Calculated properties

HSE06 ΔSCF gives a Ga atom (bonded to 3 N at 1.86 to 1.87 Å; 2.4 Å from the defect's centre; 6.0 Å into the Al0.25Ga0.75N from the interface at the N face (000-1) of GaN) at an N vacancy (charge +3; 6.1 Å into the Al0.25Ga0.75N from the interface at the Ga face (0001) of GaN) in a stack of pseudomorphic Al0.25Ga0.75N on GaN(0001) (remark: atoms' shifts narrowly missed their lab check; one small model of the interface; the alloy is an ordered stand-in; includes this model's interface dipole) a Ga 2p binding energy shift referenced to the average in the interior of defect-free GaN of 2.03 eV.
DFT (r2SCAN) gives interstitial N near the interface of Si4O5N2 on Si(001) (1.5 Å into the Si from interface 2, bonded to 3 Si at charge +1, bonded to 2 Si at charge -1) (remark: one site in one model; includes a wider rearrangement of the stack; its rebonding leaves an atom further out short of a bond; the defect moves or rebonds away from this site; the same calculation in HSE06 missed its lab check) an Et − Ev (+1/0), Si of 0.30 eV.
RPBE//rev-vdW-DF2 predicts that the splitting of surface-bound SiH3CH3 into adsorbed SiH2CH3 and one hydrogen adatom on the silicon-terminated (10-12) face of TaSi2 precovered with 7.9 bromine atoms per square nanometer (surface cell area 1.53 nm²) (remark: the surface itself rearranges; an adsorbed state may be short-lived; the layer has a lower arrangement that the search missed; the layer rearranges into a higher form than its reference, and a lower one may exist; may include a further rebuilding of the surface; only an estimate, as no saddle converged; the reactant is unbound in this method, so this means little) has a transition-state energy relative to the adsorbed reactant of 1.97 eV.
r2SCAN with a full core hole gives an O atom (neighbours Ga at 1.95 Å (which has 4 O), In at 2.23 Å (6 O), In at 2.24 Å (5 O), In at 2.35 Å (6 O); 2.42 Å from the defect) at an O vacancy (charge 0; the missing O was bonded to 2 In and 1 Ga; nearest metals In at 1.9 Å, In at 2.1 Å, Ga at 2.2 Å, In at 3.6 Å and In at 3.6 Å) in a-InGaO (In:Ga = 2:1) (remark: such values missed their lab check; a learned potential made the glass; it may ionize in a larger cell) a defect-induced shift of the same atom's O K-edge onset of -0.50 eV and a change in oxygen K-edge X-ray absorption centroid energy from that of the same atom without the defect of -0.20 eV.
HSE06 on r2SCAN geometries predicts that crystalline SiGe (F-43m) containing 6.25 Mg_Si impurities per hundred Si sites (1.5×10²¹ cm⁻³) (ordered alloy, periodically repeated neutral dopants, lattice constants fixed at the undoped r2SCAN values, no SOC) (remark: not checked against measurements; its carriers are neither clearly free nor bound; the valence band edge is ill-defined) has a calculated minority-spin in-gap impurity band centroid above the valence band edge of 0.20 eV, a calculated lower edge of the spin-down (minority) in-gap impurity band relative to EV of -0.04 eV, a calculated top of the minority-spin in-gap impurity band relative to the VBM of 0.71 eV, an electron filling of the in-gap impurity band (minority spin) of 13 %, a Mg character of the minority-spin in-gap impurity band of 5 % and a weight on the first coordination shell of Mg of the minority-spin impurity band (IB) within the bandgap of 44 %.
rev-vdW-DF2 gives the band of the Si-O stretch of O bonded to Mg and Si (one mode per cell) at the reacting site after the step Mg-O-H* + HfCl4 → Mg-O-HfCl3* + HCl (earlier: MgCp2 binds at O-H and loses Cp as CpH, then H2O replaces the grafted group's Cp with OH, releasing CpH) on hydroxylated α-cristobalite SiO2(101) (single silanols, 4.9 OH/nm²) (cell area 1.6 nm²) (remark: such values missed their lab check in r2SCAN+rVV10; the product may have lower forms) a vibrational frequency in the harmonic approximation of 1076 1/cm.
DFT (r2SCAN) gives the recoil ejection of I from the surface of initially clean Cu(111) with 6.1 I atoms added per nm² (PKA: outermost I with 3 I–Cu bonds to the surface, direction: outward normal, cell: 0.66 nm², temperature: 0 K) a mean length of its I-Cu bonds to the surface before the kick of 2.66 Å, a Bader charge on the kicked I atom before the kick of -0.28 e and an avg. Bader charge (bonded Cu neighbors, pre-kick) of 0.08 e.
r2SCAN-D4//ωB97X-D3(BJ) predicts that the gas-phase dissociative ionization e⁻ + Hf(CF3)(NMe2)3 → Hf(CF3)(NMe2)2⁺ (rearranged) + NMe2 + 2 e⁻ (remark: not checked against measurements) has a thermochemical reaction threshold ΔE(0 K) of 8.26 eV.
DD-PBE0 on HSE06 geometries predicts that a lead-for-aluminum substitution (PbAl) in sapphire (Al2O3) (charge 0, spin 1/2, about C3 symmetry, nucleus: Pb with 6 O at 2.10 to 2.33 Å, part of the defect and with the most spin) has a Voronoi spin population of the atom of 0.348 electrons.
HISS gives the vacancy-magnesium pair (VSi–MgSi) in 4H-SiC (both on k sites of Si, spin moment 0 μB in charge state 0 and 1 μB in charge state -1, metastable in charge state -1) (remark: the same atoms are lower as another defect; the spin is unsure; may be a broken-symmetry spin state) a configuration-coordinate difference ΔQ between the q = 0 and q = -1 equilibrium geometries of 0.91 amu^½ Å and a max. atomic displacement, 0/-1 of 0.10 Å.
rev-vdW-DF2 predicts that I-precovered Ir(111) (4.8 I per nm²) with adsorbed C2H5 (surface cell area 1.03 nm²) (remark: this method missed its lab check on clean surfaces) has a ΔEf [CH4(g)/H2(g) reference] of 1.24 eV and a change in adsorption energy relative to the clean surface (positive = weaker binding) of 0.46 eV.
HISS gives O on N's site with added H near the interface of Al2O3 on Al0.25Ga0.75N(0001) (3.6 Å inside Al0.25Ga0.75N from interface 1, Al2O3/Al0.25Ga0.75N on the (0001) Ga face) (remark: one site in one model; not checked against measurements) a detachment energy of hydrogen as a free atom, with the charge state staying at 0 of 2.38 eV, a H binding energy Eb (free-atom reference, EF at the Al0.25Ga0.75N VBM, positive = bound) of 3.24 eV, an E_bind(H) (isolated-atom reference, exothermic positive, EF at midgap of Al0.25Ga0.75N) of 0.95 eV and an energy released on binding a free H atom with the Fermi level at the bottom of the Al0.25Ga0.75N conduction band of 1.81 eV.